| crystal | space group | system | functional | result | experimental value |
|---|---|---|---|---|---|
| CaCuAl6 | P4/mmm | - | GAM | average volume per atom 18 Å3/atom | - |
| Zn2SnCdTe4 | I-4 | +1.5% uniaxial strain along [001], other dimensions held | DFT (PBEsol) | ΔE vs. the undeformed cell 1.024 meV/atom; σ (uniaxial, tension positive) 0.658 GPa | - |
| cubic Na3Sb | Fm-3m | -0.5% uniaxial strain along [001] | hybrid DFT (HSE06) | calculated E_g 1.1 eV | Na3Sb (hexagonal, Na3As type, P63/mmc): band gap = 1.1 eV (n-type) |
| PdNbS2 | P-6m2 | - | PET-OMat-S (machine-learned potential) | lowest optical phonon frequency at Γ (imaginary shown as negative) 79.88 cm⁻¹ | - |